Computed values

We ran DFT-PBE on tetragonal TaNbC₂ in P4/mmm (remark: without LO-TO splitting) and found that its highest Γ-point phonon frequency is 599 1/cm.